Within r²SCAN+rVV10, the reaction O-SiH(NMe2)2* + OH → O-SiH(NMe2)(OH)* + NMe2 (ligand's substitution by a radical; following O-H* + SiH(NMe2)3 → O-SiH(NMe2)2* + HNMe2; the grafted Si is bonded to one O of the surface) on low-cristobalite SiO$_2$(101) carrying 4.9 single (Q³) SiOH groups per 100 Å² (lateral cell size 1.63 nm²) is found to have a saddle-point distance R(Si···O) of the bond formed in the reaction of 1.69 angstrom and a saddle-point distance R(Si···N) of the bond broken in the reaction of 2.41 angstrom.